Calculated properties

## WIr3O8 (space group P2/m, monoclinic)
GGA-PBE results
avg. distance from Ir to its 6 NNs: 2.014 Å

## HfWVIrO8 (space group Pmmm, orthorhombic)
GGA-PBEsol results
avg. distance from Ir to its 6 NNs: 2.024 Å